Compound & Symmetry & System & Method & Computed band gap [eV] \\
\hline
gallium aluminum nitride (GaAl$_{4}$N$_{5}$) & I-4, No. 82 & (100) surface, film thickness 3.5 Å & HSEsol & 1.60 \\